First-principles data

Q: What does LDA give for BeHgTe₃Zn [Imm2, No. 44]?
A: The ΔE_f is -0.26 eV per atom.

Q: What does MS0 give for Ge₅Sb₃ [Pm3̄m, No. 221]?
A: The ΔE_f is 0.18 eV per atom.

Q: What does PBEsol give for K4Pt2SeS3 [C2]?
A: The ΔE_f is -0.95 eV per atom.

Task: estimate the r2SCAN result for CMo₂Sn [P6̄m2, No. 187].
Answer: ΔE_f 0.21 eV per atom